{"formula": "HfTiMoCu", "sg": "P4mm", "xc": "MACE-MPA-0 (machine-learned potential)", "wavenumber of the lowest-lying optical phonon at the Brillouin zone centre (negative if imaginary) [cm^-1]": 83.47}